Computed values

With rev-vdW-DF2, we obtain for VNb2W3 intermetallic in P4/mmm a DOS near E_F (about ±0.2 eV) of 0.719 states/eV per atom.
Calculations on VIr2Zn intermetallic in P4/mmm with vdW-DF-cx yield a DOS near E_F (about ±0.2 eV) of 0.755 states/eV per atom and an average band velocity magnitude at E_F of 4.923 10⁵ m/s.
With r2SCAN, we obtain for Ta2MoN3 in R32 (+1% uniaxial strain along [0001]) a DOS near E_F (about ±0.2 eV) of 0.388 states/eV per atom, an energy relative to the unstrained structure of 2.210 meV atom⁻¹ and a uniaxial normal stress (compression negative) of 6.765 GPa.
With HSEsol, we obtain for Pb2IrBiO6 (lead iridium bismuth oxide) in R-3 a DOS near E_F (about ±0.2 eV) of 0.351 states/eV per atom.
Calculations on WAl2 intermetallic in Cmcm with r2SCAN yield a DOS near E_F (about ±0.2 eV) of 0.240 states/eV per atom.
With WC, we obtain for SrMg2Si2 in I4/mmm a DOS near E_F (about ±0.2 eV) of 0.328 states/eV per atom.
With HSE12, we obtain for delta-AuSn in P63/mmc (+1% uniaxial strain along [0001]) a DOS near E_F (about ±0.2 eV) of 0.311 states/eV per atom, an average band velocity magnitude at E_F of 11.93 10⁵ m/s, an energy relative to the unstrained structure of 0.813 meV atom⁻¹ and a uniaxial normal stress (compression negative) of 1.257 GPa.
With MS1, we obtain for hcp Zn (initial structure: hcp) a DOS near E_F (about ±0.2 eV) of 0.180 states/eV per atom and an average band velocity magnitude at E_F of 15.10 10⁵ m/s.
With PBEsol, we obtain for fluorite-type AuIn2 (+1.5% [110] uniaxial strain) a DOS near E_F (about ±0.2 eV) of 0.345 states/eV per atom, an average band velocity magnitude at E_F of 11.52 10⁵ m/s, an energy relative to the unstrained structure of 0.307 meV atom⁻¹ and a uniaxial normal stress (compression negative) of 0.623 GPa.
With HISS, we obtain for NbRu2Zn intermetallic in Fm-3m (under 10 GPa) a DOS near E_F (about ±0.2 eV) of 0.566 states/eV per atom and an average band velocity magnitude at E_F of 4.932 10⁵ m/s.
Calculations on TiCu3 intermetallic in Pmmn (-1.5% [100] uniaxial strain) with r2SCAN yield a DOS near E_F (about ±0.2 eV) of 0.612 states/eV per atom, an energy relative to the unstrained structure of 2.180 meV atom⁻¹ and a uniaxial normal stress (compression negative) of -3.778 GPa.
Calculations on CaLa2Ga3 intermetallic in P4/mmm with HSE06 yield a DOS near E_F (about ±0.2 eV) of 0.575 states/eV per atom.
Calculations on W2Ru3Al in P4/mmm (on the lattice of Ti2Ru3Al) with PBEsol yield a DOS near E_F (about ±0.2 eV) of 1.032 states/eV per atom, a free-carrier plasma energy averaged over all directions of 5.263 eV, an in-plane Drude plasma frequency of 6.034 eV, a c-axis unscreened plasma energy of 3.204 eV, a direction-averaged resistivity scaling figure of merit (ρ_0λ) of 7.901 10⁻¹⁶ Ω m² and a ρ_0λ within the basal plane of 6.332 10⁻¹⁶ Ω m².
Calculations on Zr4AlC2As in P-6m2 with r2SCAN yield a DOS near E_F (about ±0.2 eV) of 0.439 states/eV per atom.
Calculations on CdAgBi intermetallic in P63mc with LDA (VWN) yield a DOS near E_F (about ±0.2 eV) of 0.395 states/eV per atom.
With r2SCAN, we obtain for Zr3Sn intermetallic in P63/mmc a DOS near E_F (about ±0.2 eV) of 0.796 states/eV per atom.
With HSE06, we obtain for Ti4CN3 in P2/m a DOS near E_F (about ±0.2 eV) of 0.258 states/eV per atom.
Calculations on LaCo2B2 (lanthanum cobalt boride) in I4/mmm with PBEsol yield a DOS near E_F (about ±0.2 eV) of 0.435 states/eV per atom, a free-carrier plasma energy averaged over all directions of 3.916 eV, an in-plane Drude plasma frequency of 3.575 eV, a c-axis unscreened plasma energy of 4.522 eV, a direction-averaged resistivity scaling figure of merit (ρ_0λ) of 13.78 10⁻¹⁶ Ω m² and a ρ_0λ within the basal plane of 16.02 10⁻¹⁶ Ω m².
Calculations on Ti3WC3N in R3m with r2SCAN yield a DOS near E_F (about ±0.2 eV) of 0.336 states/eV per atom.
With rVV10, we obtain for NbMoS3Se in P3m1 (-0.75% [11-20] uniaxial strain) a DOS near E_F (about ±0.2 eV) of 0.522 states/eV per atom, an energy relative to the unstrained structure of 0.520 meV atom⁻¹ and a uniaxial normal stress (compression negative) of -1.180 GPa.
With PBEsol, we obtain for Y2TaNbSi2 (yttrium tantalum niobium silicide) in P-4m2 a DOS near E_F (about ±0.2 eV) of 1.004 states/eV per atom, a single-crystal elastic constant C11 of 129.7 GPa, a single-crystal elastic constant C12 of 144.2 GPa, a single-crystal elastic constant C13 of 69.12 GPa, a single-crystal elastic constant C33 of 194.3 GPa and a single-crystal elastic constant C44 of 66.67 GPa.
With mBEEF, we obtain for YCo2SiSb in I4mm a DOS near E_F (about ±0.2 eV) of 0.459 states/eV per atom, a spin polarization P close to the Fermi level of 8.79 % and a maximum local spin moment of 0.792 μB.
Calculations on VFeRhPt intermetallic in Pmmm with TM (remark: doubtful) yield a DOS near E_F (about ±0.2 eV) of 0.511 states/eV per atom, an average band velocity magnitude at E_F of 3.741 10⁵ m/s, a spin polarization P close to the Fermi level of -71.76 % and a maximum local spin moment of 2.746 μB.
Calculations on TaNbAsP in Pmm2 (under biaxial strain of -3% in the (001) plane) with HSE06 yield a DOS near E_F (about ±0.2 eV) of 0.103 states/eV per atom, an energy relative to the unstrained structure of 36.70 meV atom⁻¹ and a mean biaxial stress (tension positive) of -11.98 GPa.
With BEEF-vdW, we obtain for WC2 (tungsten carbide) in R-3m (constrained to the WB2 lattice) a DOS near E_F (about ±0.2 eV) of 0.401 states/eV per atom.
Calculations on Ti2TaW3 intermetallic in P3m1 with M06-SX yield a DOS near E_F (about ±0.2 eV) of 0.463 states/eV per atom.
With vdW-DF3-opt2, we obtain for AuNiSb2 (gold nickel antimonide) in P-3m1 a DOS near E_F (about ±0.2 eV) of 0.428 states/eV per atom and an average band velocity magnitude at E_F of 6.924 10⁵ m/s.
With r2SCAN, we obtain for La2Ag3In intermetallic in Cm a DOS near E_F (about ±0.2 eV) of 0.661 states/eV per atom, a free-carrier plasma energy averaged over all directions of 2.853 eV and a direction-averaged resistivity scaling figure of merit (ρ_0λ) of 24.74 10⁻¹⁶ Ω m².
Calculations on MgAuAl4 intermetallic in C2/m with TASK yield a DOS near E_F (about ±0.2 eV) of 0.312 states/eV per atom.
Calculations on La2ScGa2 intermetallic in Immm with optB86b-vdW yield a DOS near E_F (about ±0.2 eV) of 1.102 states/eV per atom.
Calculations on HfZr4Zn intermetallic in P4/mmm with LAK yield a DOS near E_F (about ±0.2 eV) of 1.146 states/eV per atom.
With r2SCAN, we obtain for Ti3W in Cmcm a DOS near E_F (about ±0.2 eV) of 1.408 states/eV per atom.